Computed values

α-cristobalite SiO2(101) surface with 4.9 OCH3 groups per nm², C atom (in CH3; bonded to 3 H, and to C of the surface) of reacted InMe3 (split into C2H6In (on O) and C2H6 (with CH3 from the slab, with no bond to the surface)), 0.61 nm⁻² coverage
functional: r2SCAN ΔSCF on r2SCAN+rVV10 geometries
remark: not checked against measurements; other products may be lower
C 1s core-level shift relative to C bonded to 3 H and In in gas-phase InMe3: 0.34 eV
initial-state part of the C 1s shift relative to C bonded to 3 H and In in gaseous InMe3: 0.29 eV
screening part of the carbon 1s chemical shift, ref. C bound to 3 H and In in gaseous TMIn: 0.05 eV

pristine (0001) facet of β-phase Si3N4, C atom (bonded to 3 C and N; C-C 1.53 Å, C-N 1.56 Å) of intact adsorbed SiH2(NHtBu)2, 0.67 nm⁻² coverage
functional: PBEsol ΔSCF on r2SCAN+rVV10 geometries
remark: not checked against measurements; the surface is metastable, as it has a lower form; partly dissociated, with a bond stretched by over 18%; at best metastable, as a reacted form is lower
core-level C 1s binding-energy shift (relative to C bonded to N and 3 C in gaseous SiH2(NHtBu)2): 0.68 eV

clean (-111)-oriented monoclinic HfO2 surface, C atom (bonded to 3 H and C; one of 2 alike) of intact adsorbed AlMe2(OiPr), 0.76 nm⁻² coverage
functional: PBEsol ΔSCF on r2SCAN+rVV10 geometries
remark: not checked against measurements
C 1s binding energy minus that of C bonded to 3 H and one C in gaseous AlMe2(OiPr): -0.42 eV